[DFT (r2SCAN)] HfRu4Zn2Ge (space group P4/mmm): lattice constant a = 4.301 Å, lattice constant c = 6.155 Å, density = 11.47 g/cm³, mean distance to the nearest neighbour = 2.613 Å